DFT results

crystal  space group  system  theory  volume [Å³ per atom]
SnPtS2Te2  P2/m  -0.75% biaxial strain in the (001) plane  PET-OMAD-S (machine-learned potential)  23
HfTe₂  P3̄m1  -  optB88-vdW  32
Sn₄S₃Te  R3̄m  -  PET-OMAD-S (machine-learned potential)  25
CaMgAsI  Pmm2  (001) biaxial strain, ε = +1.5%  PBE+D3  36